HfGeSeTe3 (space group Cmc2_1, #36) (pressure: 2 GPa) was studied in r2SCAN+D3(BJ), where its lattice constant a equals 3.893 Å, its lattice parameter b equals 15.92 Å, its unit-cell edge length c equals 10.41 Å, its crystal density equals 7.337 g/cm^3, its mean nearest-neighbor separation equals 2.639 Å and its shortest bond length from Hf to its first coordination sphere equals 2.738 Å.
tetragonal pentaerythritol (C5H12O4) (pressure: 4 GPa) was studied in DSH, where its calculated min. direct gap equals 9.467 eV.
Hf3RuRh2 (space group P4/mmm, #123) was studied in r2SCAN+rVV10, where its N(E) within ~0.2 eV of E_F equals 0.691 states/eV per atom.
Within r²SCAN, La4O3 (space group I4/mmm, #139) (+1% equibiaxial strain in (001), other strain components zero) is found to have a mean nearest-neighbor separation of 2.572 Å, a shortest bond length from La to its first coordination sphere of 2.546 Å and a longest La bond length in the first coordination shell of 2.639 Å.